Calculated properties

At the PBE level, P substituting for C in LaB5C (P4mm) (1 in 4) shows a lattice parameter a of 4.194 angstrom, a lattice parameter c of 4.078 angstrom, a mean dopant–neighbour distance over the 5 closest atoms of 1.910 angstrom and a relative change in volume per atom of 4.591 %.